a 5-atom Sn cluster on α-cristobalite SiO2(101) with 4.9 single silanols per nm², lowest form found, unreacted with the surface by r²SCAN+rVV10 (remark: this method missed its lab check) -> average adatom–adatom binding energy per atom of the cluster, isolated-adatom reference (positive = attractive) 1.84 eV, dissociation energy for loss of one atom as an isolated adatom 2.31 eV, energy released per atom on forming the adsorbed cluster from free gas-phase atoms (positive if exothermic) 2.60 eV, energy cost of dividing into two surface-bound clusters with 3 and 2 atoms 3.76 eV
ZrCl4/Si(110):H, with each top-layer Si bonded to a single H, undissociated, 0.80 molecules/nm² by r²SCAN+rVV10 -> adsorption-induced deformation energy of the surface 0.01 eV, ΔE_def of the adsorbate 0.02 eV, interaction energy of the deformed adsorbate and surface -0.41 eV, change in nonlocal dispersion energy on adsorption -0.27 eV, zero-point energy change upon adsorption (ΔZPE) 0.01 eV, ω_max of the adsorbate (harmonic) 420 cm-1
Cl_O defect in amorphous InGaZnO4 with a low mass density of 5.53 g cm⁻³, oxygen position formerly bound to gallium (1.87 Å) and indium (2.11, 2.24, 2.42 Å), electron chemical potential at the CBM, atomic references ½Cl2 and ½O2 by DFT-HSE06 (remark: a learned potential made the glass; not checked against measurements; one site in one model) -> formation energy of the defect in the -1 charge state 3.58 eV
OH-terminated amorphous HfO2 (6.7 OH nm⁻²), reaction O-[C3H9Si]* + Hf(MeCp)2Me2 → O-Hf(MeCp)2Me* + [C3H9Si]Me (Hf(MeCp)2Me2 = dimethylbis(methylcyclopentadienyl)hafnium) at a full inhibitor layer of (dimethylamino)trimethylsilane (bound by SiMe3(NMe2) + H* → SiC3H9* + C2H7N; 2.5 per nm²), less one molecule per cell,, slab cell with a surface area of 1.19 nm² by r²SCAN+rVV10 (remark: not checked against measurements; a higher saddle may lie on the way; an unconfirmed saddle; one patch of a glass that a learned potential made) -> saddle-point energy relative to the isolated reactants 2.30 eV, surface reaction barrier starting from the adsorbed state 3.36 eV